Calculated properties

compound	symmetry	system	method	remark	result
alpha-quartz silicon dioxide	P3_221	point defect Si(i), spin state with total moment 0 μB for defect charge +2 and 1 μB for defect charge +1, metastable form of the defect at charge +2	r²SCAN	one vibration describes it poorly; such values missed their lab check	Huang Rhys factor (charge +2, from the geometry of charge +1) 60; effective phonon energy (charge +2, along the +2/+1 configuration coordinate) 34 meV; Huang Rhys factor (charge +1, from the geometry of charge +2) 110; effective phonon energy (charge +1, along the +2/+1 configuration coordinate) 20 meV
monoclinic HfO2	P21/c	Al on Hf's site next to interstitial H, net spin 1 μB at charge -1 and 0 μB at charge -2, in a metastable form at charge -1	DD-r²SCAN	one charge is never the lowest (negative U); it has rearranged away from the named sites; one vibration describes it poorly; such values missed their lab check	Huang Rhys factor (charge -1, from the geometry of charge -2) 52; effective phonon energy (charge -1, along the -1/-2 configuration coordinate) 30 meV; Huang Rhys factor (charge -2, from the geometry of charge -1) 47; effective phonon energy (charge -2, along the -1/-2 configuration coordinate) 40 meV; emission width at 0 K (electron capture at charge -1) 0.59 eV
diamond cubic silicon	Fd-3m	point defect As(i), total spin moment of 0 μB in the +3 charge state and 1 μB in the +2 charge state	DD-r²SCAN	the same atoms are lower as another defect; it has rearranged away from the named sites; one charge is never the lowest (negative U); one vibration describes it poorly; such values missed their lab check	Huang Rhys factor (charge +3, from the geometry of charge +2) 34; effective phonon energy (charge +3, along the +3/+2 configuration coordinate) 28 meV; Huang Rhys factor (charge +2, from the geometry of charge +3) 2.6; effective phonon energy (charge +2, along the +3/+2 configuration coordinate) 15 meV
IGZO	P2/m	(V(O)–Sn(In)) defect complex, ordered cation arrangement, In site coordinated by 6 O (mean bond 2.19 Å), O site coordinated by 1 Ga + 3 In (mean bond 2.15 Å), magnetization 0 μB in the +3 charge state and 1 μB in the +2 charge state, metastable geometry in the +2 charge state	DD-r²SCAN	one charge is never the lowest (negative U); the pair isn't bound at some charges; one vibration describes it poorly; from an extrapolated curve; such values missed their lab check	Huang Rhys factor (charge +2, from the geometry of charge +3) 43
β-silicon nitride	-	point defect Bi(Si), total spin moment of 1 μB in the -2 charge state and 0 μB in the -3 charge state	r²SCAN	it has rearranged away from the named sites; one vibration describes it poorly; such values missed their lab check	Huang Rhys factor (charge -2, from the geometry of charge -3) 32; effective phonon energy (charge -2, along the -2/-3 configuration coordinate) 39 meV; Huang Rhys factor (charge -3, from the geometry of charge -2) 19; effective phonon energy (charge -3, along the -2/-3 configuration coordinate) 39 meV; emission width at 0 K (hole capture at charge -3) 0.47 eV
monoclinic zirconium oxide	P2_1/c	point defect V(Zr), spin state with total moment 0 μB for defect charge -2 and 1 μB for defect charge -3, metastable form of the defect at charge -3	HSE	one charge is never the lowest (negative U); one vibration describes it poorly; from an extrapolated curve; such values missed their lab check	Huang Rhys factor (charge -2, from the geometry of charge -3) 42; Huang Rhys factor (charge -3, from the geometry of charge -2) 110
α-aluminium oxide	-	point defect Se(O), total spin moment of 0 μB in the +2 charge state and 1 μB in the +1 charge state	HISS	one charge is never the lowest (negative U); a lower electronic state was found; one vibration describes it poorly; such values missed their lab check	Huang Rhys factor (charge +2, from the geometry of charge +1) 60; effective phonon energy (charge +2, along the +2/+1 configuration coordinate) 39 meV; Huang Rhys factor (charge +1, from the geometry of charge +2) 97; effective phonon energy (charge +1, along the +2/+1 configuration coordinate) 27 meV; emission width at 0 K (electron capture at charge +2) 0.70 eV